Calculated properties

According to r²SCAN+rVV10, tetrakis(dimethylamido)hafnium adsorbed on a full inhibitor layer of trimethoxy(phenyl)silane (bound by SiPh(OMe)3 → SiC9H13O3* + ½ H2; 1.3 per nm²) on bare W(110) slab (1.48 nm² cell) has a shortest H–W distance between the molecule and the surface (H in the molecule, W in the surface) of 2.92 Å, a height of the precursor Hf atom above the topmost heavy atom of the undisturbed layer of 0.8 Å and a net charge of the adsorbed molecule by Bader charge analysis of -0.02 e.